Simulation summary

Within ωB97X-D3(BJ), the reactant complex of the gas-phase protolysis Rh(acac)(cod) + (CH3)2NNH2 → Rh(CH3N(CH3)NH)(cod) + Hacac (singlet; Hacac: acetylacetone (enol), acac: acetylacetonate, cod: 1,5-cyclooctadiene) is found to have a length of the Rh–O bond that is cleaved in the reaction of 2.06 Å, a Mayer bond order of the reaction's scissile Rh–O bond of 0.59, a length of the H–N bond that is cleaved in the reaction of 1.02 Å, a Mayer bond order of the reaction's scissile H–N bond of 0.98, a Rh–N distance (bond formed in the reaction) of 2.44 Å and a MBO(Rh–N) for the bond formed during the reaction of 0.19.